formula & symmetry & functional & result \\
\hline
Sr2AuP & R3m & r2SCAN with spin–orbit coupling & valence-band spin splitting 0.00 meV; spin-orbit-induced spin splitting in the conduction band 58 meV; linear spin-splitting coefficient of the conduction band 0.57 eV Å \\
Y3Ni3Ga & Cmcm & r²SCAN & avg. Bader vol. (Y) 16.6 Å³; avg. Bader vol. (Ni) 20.5 Å³; avg. Bader vol. (Ga) 21.0 Å³ \\
PaSiO4 & I41/amd & r²SCAN & E(VB) − E(VB−1) in the spin channel of the valence-band maximum 0.02 eV \\
La2SnS5 & Pbam & r²SCAN & m*_DOS (electrons) 0.19 mₑ; effective conduction band density of states (300 K) 2.1e+18 cm^-3; energy separation to the next conduction band 0.83 eV; hole effective mass 0.70 mₑ; mh* (DOS) 1.2 mₑ; effective density of states in the valence band at room temperature 3.5e+19 cm^-3 \\
Y2Ag2Al3 & Cmcm & r²SCAN & hyperbolic bandwidth 0.00 eV; average interband contribution to Im(ε) in the 800–2500 nm range 32 \\
Y2PdO4 & Pbca & r²SCAN & m*_DOS (electrons) 5.0 mₑ; effective conduction band density of states (300 K) 2.8e+20 cm^-3; energy separation to the next conduction band 0.00 eV; hole effective mass 2.2 mₑ; mh* (DOS) 11 mₑ; effective density of states in the valence band at room temperature 9.6e+20 cm^-3 \\
Li2ZrBr6 & P-31m & r2SCAN+rVV10 & lithium electric field gradient (Vzz) -0.006 ×10²¹ V/m²; Li-site field-gradient asymmetry parameter 0.00; modulus of the lithium nuclear quadrupole coupling e²Qq/h 0.0059 MHz; frequency of the uppermost Li NQR line 0.0029 MHz; zirconium electric field gradient (Vzz) 0.176 ×10²¹ V/m²; Zr-site field-gradient asymmetry parameter 0.00 \\
CaLaRh & R-3m & r2SCAN+rVV10 & density of states at the Fermi level 0.34 per eV per atom \\
BiSnSe3 & P21/m & r2SCAN+rVV10 & N_6s(EF) of Bi in states/(eV·Bi atom) 0.029; N_6p(EF) of Bi in states/(eV·Bi atom) 0.12; N_5s(EF) of Sn in states/(eV·Sn atom) 0.40; N_5p(EF) of Sn in states/(eV·Sn atom) 0.033; N_4p(EF) of Se in states/(eV·Se atom) 0.32 \\
Cu2Te2O5Cl2 & P-4 & r2SCAN+U & E_f -1.01 eV atom⁻¹ \\
Cr3Pt12In & P4/mmm & r²SCAN & density of states at the Fermi level 1.10 per eV per atom \\
Sc4Mg3Ag2 & C2/m & r²SCAN & avg. Bader vol. (Sc) 19.4 Å³; avg. Bader vol. (Mg) 13.9 Å³; avg. Bader vol. (Ag) 35.3 Å³ \\
LaMg2Ru & Pnma & r²SCAN & atomic volume 23.5 Å3/atom \\
Ni7Sb3 & C2/m & r²SCAN & density of states at the Fermi level 0.64 per eV per atom \\
Rb2TlNpF8 & I-4m2 & r2SCAN+U & E_f -3.16 eV atom⁻¹ \\
MgAgZnGa2 & Cmcm & r²SCAN & NN Zn–Ga separation 2.60 Å; NN Ag–Zn separation 2.66 Å; NN Mg–Zn separation 2.72 Å \\
NaScV2O7 & C2 & r2SCAN shifted to the HSE06 gap & refractive index at 589 nm for light polarized at 18° to a 2.00; refractive index for 589 nm light polarised parallel to the b-axis 2.06; refractive index (589 nm, 31° from c) 2.10 \\
MnFeSi & P-62m & r²SCAN & unscreened plasma frequency 3.27 eV; square root of the mean-square Fermi velocity 3.06 ×10⁵ m/s; product of electrical resistivity ρ and carrier mean free path λ 18.8 ×10⁻¹⁶ Ω m²; lowest plasma frequency ωp 2.86 eV; largest intraband plasma frequency 3.96 eV; ρλ product along the best axis 11.0 ×10⁻¹⁶ Ω m² \\
MgPd3B & C2 & r²SCAN & boron electric field gradient (Vzz) 0.62 ×10²¹ V/m²; B-site field-gradient asymmetry parameter 0.76; modulus of the boron nuclear quadrupole coupling e²Qq/h 0.606 MHz; frequency of the uppermost B NQR line 0.331 MHz \\
CuGaW2O8 & C2/c & r²SCAN & convex hull distance ΔE_hull 20 meV/atom; cohesive energy per atom 5.81 eV atom⁻¹; density 8.12 g/cm^3; formation energy E_f calculated with spin–orbit coupling (SOC) -2.016 eV atom⁻¹ \\
SrCO3 & P21/m & r²SCAN & m*_DOS (electrons) 2.7 mₑ; effective conduction band density of states (300 K) 1.1e+20 cm^-3; energy separation to the next conduction band 0.52 eV; hole effective mass 2.1 mₑ; mh* (DOS) 2.8 mₑ; effective density of states in the valence band at room temperature 1.2e+20 cm^-3 \\
Sr2YMn2AlO7 & Ima2 & HSE06 & max abs(m) in Mn atomic spheres 4.02 μ_B \\
Cs2KCu2Cl6 & C2/m & r2SCAN+U+rVV10 & avg. Bader vol. (Cs) 39.0 Å³; avg. Bader vol. (K) 20.6 Å³; avg. Bader vol. (Cu) 15.4 Å³; avg. Bader vol. (Cl) 34.2 Å³ \\
Na3Sr2F7 & I4/mmm & r²SCAN & energy offset between the first and second valence bands 0.00 eV \\